formula & space group & case & theory & calculated band gap [eV] \\
\hline
rhombohedral lanthanum orthoferrite & - & at a pressure of 7.5 GPa & PBEsol+DMFT & 2.44 \\
cubic Be4TeO7 & F-43m & - & QSGW & 5.82 \\
MnAsS4 & C2/m & - & rev-vdW-DF2 & 0.00 \\
triclinic Ru2Ca5Sr3N8 & P1 & - & HSE06 & 1.04 \\
monoclinic CdZnHgSe3 & Cc & +1% [010] uniaxial strain & r²SCAN+D3(BJ)-ATM & 0.59 \\
orthorhombic Al6As5Sb & Pmm2 & fixed Ga6As5Sb cell & HSE06 & 1.52 \\
ilmenite-type ZnSiO3 & R-3 & - & GGA-PBEsol & 3.90 \\
LaCuSb & I41md & - & MS-PBEl & 0.00 \\